DFT results

compound  space group  case  method  remark  result
Y2ScAlO6  P21/c  (010)-oriented surface, 11.1 Å film  PBEsol  -  surface energy γ 1.4 J/m²
Ti6Ta2Mo  P-3  (11-20)-oriented surface, 3.9 Å film  r²SCAN+SOC  -  density of states within about 0.2 eV of the Fermi energy 1.221 states/eV per atom
Ga3P2As  C2/m  (100) surface, 11.8 Å film  PBEsol  -  ionization potential (IP) 4.7 eV
MgPt2Si2  C2/m  (100)-oriented surface, 9.9 Å film  HISS  -  work function 4.3 eV
Ba2ScSnO6  Fm-3m  neutral V(Ba), 30-atom cell, from the pure elements  PBEsol  -  formation enthalpy 9.6 eV
V3CoNi2  P4/mmm  -  PET-OMat-S (machine-learned potential)  without LO-TO splitting  highest Γ-point phonon frequency 283 cm⁻¹
InGa4P3NSb  Cm  -  optPBE-vdW  doubtful  density of states within about 0.4 eV of the Fermi energy 0.045 states/eV per atom
La3GaO  P4/mmm  (110)-oriented surface, 5.3 Å film  rMS-RPBEl  -  work function 2.5 eV